Computed values

Crystal & Case & Theory & Remark & Bonded C–O distance [angstrom] & d$_{min}$(C–C) [angstrom] & Longest C–C bond length [angstrom] & Height above the topmost non-hydrogen atom of the adsorbate-free surface [angstrom] \\
\hline
hydroxyl-covered m-HfO$_2$($\bar{1}$11) with terminal OH at 2.3/nm², bridging OH at 2.3/nm² and H$_2$O at 2.3/nm² & C atom (in C5HF6O2; bonded to O and 2 C; one of 2 alike) of reacted hexafluoroacetylacetone (enol) (split into C5HF6O2 (on Hf) and H (on O)), at a coverage of 0.76/nm² & r2SCAN+rVV10 & other products may be lower & 1.24 & 1.41 & 1.54 & 2.0 \\